DFT results

C₂₄H₂₂Cl₆N₆O₄Zn (C2)
functional: r²SCAN+rVV10
volume: 11.2 Å³ per atom

CeHoH₂I₄ (P-6m2)
functional: r²SCAN+rVV10
remark: 4f levels left out
energy above hull: 11 meV/atom
density: 6.15 g/cm³
net moment without the 4f moments of Ho: 1 μB per formula unit
formation energy with spin-orbit coupling: -1.375 eV/atom

LaCo₂Sb₂ (I4/mmm)
functional: r²SCAN
states at Fermi level with spin-orbit coupling: 0.42 per eV per atom

Ni₂RhBi₄ (C2/m)
functional: r²SCAN
unscreened plasma energy of free electrons: 4.49 eV
least unscreened plasma energy over polarisations: 3.36 eV
lowest plasmon: 16.03 eV
plasmonic quality −ε1/ε2 at 633 nm: 0.27
sunlight absorbed by an opaque piece: 36 %
daylight through a 10 nm film: 23 %